DFT results

formula  space group  system  functional  remark  result
Cs2InBiBr6  Fm-3m  -  PBE+SOC  doubtful: the gap is so narrow that the bands may be crossed or inverted  computed energy gap 0.0 eV
HfTiSe4  C2/m  sheet, 1 layer  PBE+D3(BJ)  -  work function φ 5.2 eV
(110)-oriented Ti2RuCu surface  P4/mmm  film 4.3 angstroms in thickness  DFT (PBEsol)  -  work function φ 4.3 eV
(100)-oriented W2FeB2 surface  Immm  film 11.1 angstroms in thickness  DFT (PBE)  doubtful  DOS near EF (about ±0.2 eV) 0.745 states/eV per atom